* Mg3BaGeN4 [Cm, no. 8]: a search for surface states (r²SCAN) (remark: a learned potential puts a cut that couldn't be used 0.33 J/m² lower) calculated reach of empty surface states into the gap 0.35 eV, calculated reach of filled surface states into the gap 0.30 eV
* clinopyroxene MgGeO3 [C2/c, no. 15]: a search for surface states (r²SCAN) (remark: may differ on a face or cut of like energy) calculated reach of empty surface states into the gap 0.00 eV, calculated reach of filled surface states into the gap 0.12 eV, calculated part of the gap that surface states fill 0.12 eV
* Ag2InAlSeS3 [P1]: a search for surface states (r²SCAN) (remark: may differ on a face or cut of like energy) calculated reach of empty surface states into the gap 0.00 eV, calculated reach of filled surface states into the gap 0.00 eV, calculated part of the gap that surface states fill 0.00 eV
* Al2GaSb3 [Cc, no. 9]: a search for surface states (r²SCAN) (remark: may differ on a face or cut of like energy) calculated reach of empty surface states into the gap 0.41 eV, calculated reach of filled surface states into the gap 0.00 eV, calculated part of the gap that surface states fill 0.41 eV
* α-GeTe [R3m, no. 160]: a search for surface states (r²SCAN+rVV10) (remark: a learned potential puts a cut that couldn't be used 0.07 J/m² lower; a narrow gap among heavy atoms, without spin-orbit coupling) calculated reach of empty surface states into the gap 0.09 eV, calculated reach of filled surface states into the gap 0.00 eV, calculated part of the gap that surface states fill 0.09 eV
* defect chalcopyrite CdAl2Te4 [I-4]: a search for surface states (r²SCAN+rVV10) (remark: may differ on a face or cut of like energy) calculated reach of empty surface states into the gap 0.00 eV, calculated reach of filled surface states into the gap 0.65 eV, calculated part of the gap that surface states fill 0.65 eV
* ScY3O6 [R-3, no. 148]: a search for surface states (r²SCAN) (remark: may differ on a face or cut of like energy) calculated reach of empty surface states into the gap 1.27 eV, calculated reach of filled surface states into the gap 0.80 eV, calculated part of the gap that surface states fill 2.07 eV
* YCu3Te3 [R-3]: a search for surface states (r²SCAN+rVV10) (remark: may differ on a face or cut of like energy) calculated reach of empty surface states into the gap 0.07 eV, calculated reach of filled surface states into the gap 0.12 eV, calculated part of the gap that surface states fill 0.19 eV